Simulation summary

DFT (r2SCAN) predicts that CeCu₂La₃O₈ (No. 38) (remark: doubtful: it includes the strain energy of another functional's geometry) has a La<sub>2</sub>CuO<sub>4</sub>–Ce<sub>2</sub>CuO<sub>4</sub> mixing energy (I4/mmm endmembers as reference) of -47.25 meV/atom.